DFT results

Task: estimate the DFT-r2SCAN result for a (0001)-oriented epsilon-NiIn surface (P6/mmm, hexagonal) (slab: large).
Answer: adsorption energy E_ads of H at the r2SCAN level -0.96 eV, adsorption energy E_ads of S at the r2SCAN level -2.21 eV and difference in adsorption energies (H minus S) at the r²SCAN level 1.25 eV

Q: What does DFT-HSE06 give for AlNbN2 (P63mc, hexagonal)?
A: The theoretical Eg is 1.20 eV.

Task: estimate the DFT-r2SCAN result for Rb2TiSi3O9 (P63/m).
Answer: shear modulus μ 56 GPa and E 135 GPa

Task: estimate the DFT-r2SCAN result for the (001) surface of KSc2ThTe2 (P4/mmm).
Answer: surface energy γ 0.32 J m-2

Q: What does optB86b-vdW, with faces that a learned potential relaxed and DFT didn't give for 1T-NbTe2?
A: The 5 nm particle formation energy from slabs optimized with a machine learning potential rather than DFT is -0.326 eV atom⁻¹.

Task: estimate the DFT-r2SCAN result for Cu2NiAlS4 (P-42m, tetragonal).
Answer: D_calc 3.97 g/cm3, energy relative to competing phases 30 meV/atom, cohesive energy Ec 4.14 eV atom⁻¹ and DOS at EF 0.49 per eV per atom

Q: What does DFT-HSE06 give for NASICON-type NaMo2(PO4)3?
A: The theoretical smallest direct gap is 1.87 eV.

Q: What does r2SCAN+rVV10 give for a (10-2)-oriented As2P2S7 surface (P21/c, monoclinic)?
A: The surface energy γ is 0.19 J m-2.